DFT results

compound; case; method; remark; result
bare Ru(0001); "reaction Ru(EtCp)2 → C14H17Ru* + H* (by C-H scission; Ru(EtCp)2 = bis(ethylcyclopentadienyl)ruthenium) at a full inhibitor layer of (diethylamino)trimethylsilane (bound by SiMe3(NEt2) → SiC7H18N* + ½ H2; 1.9 per nm²), 1.57 nm² cell"; r²SCAN+rVV10; "not checked against measurements; the inhibitors move aside, over an unknown barrier"; "transition-state energy (relative to the separated reactants) 0.45 eV; activation barrier (from the adsorbed state) 1.11 eV; shift of the transition-state energy by the inhibitor (inhibited less uninhibited surface, each at its best site) 2.74 eV; reaction energy (from the separated reactants to the adsorbed products) -0.42 eV"
W (110), bare; "reaction [C4H9S]* + AlCl3 → Cl* + [C4H9S]AlCl2* at a full inhibitor layer of butanethiol (bound by BuSH → C4H9S* + ½ H2; 6.1 per nm²), supercell area of 1.48 nm²"; r²SCAN+rVV10; "not checked against measurements; other bonds change too"; "reaction energy (from the separated reactants to the adsorbed products) -0.04 eV; reaction energy (from the separated reactants to the separated products) 2.16 eV"
amorphous MoO3 with 4.1 OH per nm² (a model of molybdenum's native oxide); "tricarbonyl(trimethylenemethane)ruthenium adsorbed on a full inhibitor layer of aniline (bound by aniline + OH* → C6H6N* + H2O; 2.7 per nm²), less one molecule per cell,, 1.46 nm² cell"; transition-state theory on rev-vdW-DF2//r²SCAN+rVV10; "not checked against measurements; one patch of a glass that a learned potential made; with estimated vibrations"; "Arrhenius activation energy of molecular desorption (250 °C) 0.74 eV; log10 of the rate constant of molecular desorption in s⁻¹ (150 °C) 8.7; log10 of the rate constant of molecular desorption in s⁻¹ (250 °C) 10.4; log10 of the rate constant of molecular desorption in s⁻¹ (350 °C) 11.5"
uncovered cubic TaN(100) in a distorted form; "reaction [C4H9O3P]H* + HfCl4 → [C4H9O3P]HfCl3* + HCl at a full inhibitor layer of butylphosphonic acid (bound by BuPO3H2 → PC4H10O3* + ½ H2; 5.2 per nm²), less one molecule per cell,, supercell area of 1.54 nm²"; rev-vdW-DF2//r²SCAN+rVV10; "not checked against measurements; from a constrained structure, not a true saddle; its electronic state is in doubt; the ideal slab's distortion is peculiar to this cell; the reference layer relaxed to a lower form"; "transition-state energy (relative to the separated reactants) 1.59 eV; activation barrier (from the adsorbed state) 2.07 eV"
non-crystalline HfO2 with an areal fluorine density of 6.7 atoms nm⁻²; "MoO2Cl2 adsorbed on a full inhibitor layer of butanethiol (bound by BuSH + F* → C4H9S* + HF; 4.2 per nm²), less one molecule per cell,, at a gas pressure of 10 Pa, in a 1.19 nm² simulation cell"; transition-state theory on ωB97M-V//r²SCAN+rVV10; "not checked against measurements; one patch of a glass that a learned potential made; the slab has a lower form; with estimated vibrations"; log10 of the equilibrium fractional coverage by the intact molecule, ignoring reactions (400 °C) -6.4
clean NiSi(010) (Pnma setting, b the shortest axis); "reaction [C6H5N]H* + Hf(NMe2)4 → [C6H5N]Hf(NMe2)3* + HNMe2 (Hf(NMe2)4 = tetrakis(dimethylamido)hafnium) at a full inhibitor layer of aniline (bound by aniline → C6H6N* + H*; 2.7 per nm²), less one molecule per cell,, at a gas pressure of 10 Pa, in a 1.13 nm² simulation cell"; transition-state theory on optB88-vdW//r²SCAN+rVV10; "not checked against measurements; the slab has a lower form; with estimated vibrations"; "Arrhenius activation energy of the reaction from the adsorbed state (250 °C) 0.58 eV; log10 of the rate constant of the reaction from the adsorbed state in s⁻¹ (250 °C) 2.6; log10 of the reverse rate constant in s⁻¹ (250 °C) 5.1; log10 of the reaction probability per collision (250 °C) -4.5"
TiN(100) (clean surface); "RuO4 adsorbed on a full inhibitor layer of butanoic acid (bound by nPrCOOH → C4H7O2* + ½ H2; 5.6 per nm²), at a gas pressure of 10 Pa, in a 1.78 nm² simulation cell"; transition-state theory on r²SCAN+rVV10; "not checked against measurements; each molecule is taken to wait as the bound ion; the adsorbed precursor is ionized, so this holds only at about one per cell; with estimated vibrations"; log10 of the equilibrium fractional coverage by the intact molecule, ignoring reactions (250 °C) -0.3
amorphous SiO2 surface with an OH density of 4.1 nm⁻²; "reaction [C4H12NSi]* + Mo(MeCp)(CO)2(NO) → [C4H12NSi]Mo(MeCp)(CO)(NO)* + CO (Mo(MeCp)(CO)2(NO) = dicarbonyl(methylcyclopentadienyl)(nitrosyl)molybdenum) at a full inhibitor layer of bis(dimethylamino)dimethylsilane (bound by SiMe2(NMe2)2 + H* → SiC4H12N* + C2H7N; 2.1 per nm²), less one molecule per cell,, at a gas pressure of 10 Pa, in a 1.45 nm² simulation cell"; transition-state theory on r²SCAN+rVV10; "not checked against measurements; an unconfirmed saddle; one patch of a glass that a learned potential made; the reference layer relaxed to a lower form; the slab has a lower form; with estimated vibrations"; "log10 of the net rate per site in s⁻¹, ignoring competing reactions (150 °C) -19.9; log10 of the net rate per site in s⁻¹, ignoring competing reactions (250 °C) -16.5; log10 of the net rate per site in s⁻¹, ignoring competing reactions (350 °C) -14.2"
Cu (111), bare; "reaction Ru(EtCp)2 → C14H17Ru* + H* (by C-H scission; Ru(EtCp)2 = bis(ethylcyclopentadienyl)ruthenium) at a full inhibitor layer of 1,2-ethanedithiol (bound by ethanedithiol → C2H5S2* + ½ H2; 6.1 per nm²), at a gas pressure of 10 Pa, in a 1.48 nm² simulation cell"; transition-state theory on r²SCAN+rVV10; "not checked against measurements; a surface atom is drawn up, over an unknown barrier; from a constrained structure, not a true saddle; the final products' energy is unknown; with estimated vibrations"; "log10 of the net rate per site in s⁻¹, ignoring competing reactions (150 °C) -25.9; log10 of the net rate per site in s⁻¹, ignoring competing reactions (250 °C) -21.0; log10 of the net rate per site in s⁻¹, ignoring competing reactions (350 °C) -17.7"
amorphous Al2O3 surface with an OH density of 7.2 nm⁻²; reaction O-H* + Si3H8 → O-SiH(SiH3)2* + H2, at a gas pressure of 10 Pa, in a 1.11 nm² simulation cell; transition-state theory on HSE06-D3(BJ)//r²SCAN+rVV10; "r2SCAN+rVV10 missed its lab check on sticking probabilities; a higher saddle may lie on the way; an unconfirmed saddle; an upper limit; from a constrained structure, not a true saddle; includes a surface proton's move; one patch of a glass that a learned potential made; other bonds change too; the slab has a lower form"; log10 of the rate constant of the reaction from the adsorbed state in s⁻¹ (250 °C) 0.8
Co(0001) slab carrying a complete H adlayer in the fcc hollows; reaction Ru(tmm)(CO)3 → Ru(tmm)(CO)2* + CO* (Ru(tmm)(CO)3 = tricarbonyl(trimethylenemethane)ruthenium), supercell area of 0.84 nm²; rev-vdW-DF2//r²SCAN+rVV10; not checked against measurements; reaction energy (from the separated reactants to the adsorbed products, with the surface annealed) 0.66 eV
Ge(100)-(2×1) with H-Ge-Ge-H surface dimers (one H per dimer atom); reaction Ge-H* + RuO4 → Ge-(RuO4·H)*, supercell area of 1.28 nm²; HSE06-D3(BJ)//r²SCAN+rVV10; not checked against measurements; reaction energy (from the separated reactants to the adsorbed products, with the surface annealed) -3.30 eV
(110) face of silicon in which every outermost atom carries one hydrogen atom; "reaction RuCp2 → Ru(C5H5)* + C5H5* (opening one of the surface's Si-Si bonds; RuCp2 = bis(cyclopentadienyl)ruthenium), at a gas pressure of 10 Pa, in a 1.25 nm² simulation cell"; transition-state theory on optB88-vdW//r²SCAN+rVV10; "r2SCAN+rVV10 missed its lab check on sticking probabilities; from a constrained structure, not a true saddle; the product isn't quite the equation's; with estimated vibrations"; "log10 of the net rate per site in s⁻¹, ignoring competing reactions (150 °C) -30.7; log10 of the net rate per site in s⁻¹, ignoring competing reactions (250 °C) -24.6; log10 of the net rate per site in s⁻¹, ignoring competing reactions (350 °C) -20.5; log10 of the net rate per site in s⁻¹, ignoring competing reactions (450 °C) -17.5"
amorphous Si3N4 with 4.3 F and 4.3 NH per nm²; "reaction Hf(OtBu)4 → Hf(OtBu)3* + OtBu* (opening one of the surface's Si-N bonds; Hf(OtBu)4 = tetrakis(tert-butoxo)hafnium), 1.16 nm² cell, gas at 10 Pa"; transition-state theory on r²SCAN+rVV10; "this method missed its lab check on sticking probabilities; a higher saddle may lie on the way; crowded by its periodic images; its edge-sharing tetrahedra may be unusually reactive; one patch of a glass that a learned potential made; the slab has a lower form; with estimated vibrations"; "log10 of the prefactor of the reaction from the adsorbed state in s⁻¹ (250 °C) 11.3; log10 of the rate constant of the reaction from the adsorbed state in s⁻¹ (250 °C) 5.7"
hydroxylated rutile SnO2(110), with 4.7 terminal OH and 4.7 bridging OH per nm²; "reaction O-[C3H9Si]* + Hf(NMe2)4 → O-Hf(NMe2)3* + [C3H9Si]NMe2 (Hf(NMe2)4 = tetrakis(dimethylamido)hafnium) at a full inhibitor layer of (dimethylamino)trimethylsilane (bound by SiMe3(NMe2) + H* → SiC3H9* + C2H7N; 2.3 per nm²), less one molecule per cell,, supercell area of 1.29 nm²"; HSE06-D3(BJ)//r²SCAN+rVV10; "not checked against measurements; other bonds change too; sensitive to the slab's thickness"; "reaction energy (from the separated reactants to the adsorbed products) -1.19 eV; reaction energy (from the separated reactants to the separated products) -0.70 eV"